First-principles data

GW (G0W0 from LDA) predicts that MgS in F-43m (-0.75% uniaxial strain along [111]) has a calculated smallest direct gap of 5.025 eV.